First-principles data

[HSE06] rhombohedral Bi₂Te₃ (R3̄m), Si substituting for Te, occupying the 6c position, with site-to-neighbor distances to 3 Bi and 2 Te averaging 3.36 Å (remark: spin-orbit coupling matters here, and is left out; this method missed its lab check): (4+/0) level relative to the valence band maximum = 0.35 eV, (4+/0) level's depth below the conduction band minimum = 0.51 eV, (0/2-) level relative to the valence band maximum = 0.43 eV, (0/2-) level's depth below the conduction band minimum = 0.43 eV
[r2SCAN+rVV10] MgF₂(110) slab, ligand transfer F* + SiCl3(CH3) → Cl* + SiFCl2(CH3), which hands Cl to a top Mg atom (originally bonded to 5 F), 1.58 nm^2 surface supercell (remark: not checked against measurements): pre-reaction adsorption energy, negative for a bound state = -0.94 eV, final-state energy before desorption, relative to the separated reactants = -0.69 eV
[ωB97M-V//r2SCAN+rVV10] H-covered 2×1 reconstruction of diamond(001), neutral Ge atom on C's site, periodic surface cell, 1.01 nm² (remark: r2SCAN+rVV10 missed its lab check): ΔE(9→6), negative when favorable = -0.04 eV
[transition-state theory on PBEsol] single iron atom on the (111) face of rhodium (remark: the same calculation in r2SCAN+rVV10 missed its lab check on barriers): rate constant k_hop(25 °C) per path, easiest direction = 8.9e+08 s⁻¹, rate constant k_hop(100 °C) per path, easiest direction = 4.5e+09 s⁻¹, rate constant k_hop(250 °C) per path, easiest direction = 2.8e+10 s⁻¹, rate constant k_hop(400 °C) per path, easiest direction = 7.9e+10 s⁻¹
[ωB97M-V//ωB97X-D3(BJ)] gaseous NbCl4(NHMe2), name: tetrachloro(dimethylamine)niobium (remark: not checked against measurements): adiabatic electron affinity EA_ad = 2.33 eV
[harmonic transition-state theory on RPBE//rev-vdW-DF2] surface reaction Mo((CH₃)₃CN)2Cl₂(a) → Mo(CH₃C(CH₂)(CH₃)N)((CH₃)₃CN)Cl₂(a) + H(a) on Mo(110) with a preadsorbed Zn density of 14.3 nm⁻², cell cross-section 1.75 nm^2 (remark: may be too fast, as any rise to the separated fragments isn't counted): log10 of the probability of reaction per surface impingement from the gas at 300 °C = -30.0
[r2SCAN] amorphous In-Zn oxide (In:Zn = 1:2), O atom (bonded to 1 In and 3 Zn; 2.81 Å from the defect) at interstitial H (charge +1; as a hydroxyl; nearest metals Zn at 2.3 Å, Zn at 2.4 Å, In at 2.5 Å, Zn at 2.5 Å and Zn at 2.6 Å) (remark: such values missed their lab check; a learned potential made the glass): C_Q (e²qQ/h) of ¹⁷O = -1.46 MHz, asymmetry parameter η of the electric field gradient tensor = 0.56
[HSE06] amorphous Al₂O₃/amorphous InGaZnO₄ heterostructure, Al atom (bonded to 4 O at 1.73 to 1.79 Å; 2.3 Å from the defect's centre; 3.4 Å into the amorphous Al2O3 from the interface) at an O vacancy with added H (charge +3; 3.4 Å into the amorphous Al2O3 from the interface) in a stack (remark: one small model of the interface; includes a wider rearrangement of the stack; atoms move off their sites; the passivant doesn't stay bonded at the defect): ground-state intrinsic atomic orbital (IAO) charge on the aluminum atom = 1.34 e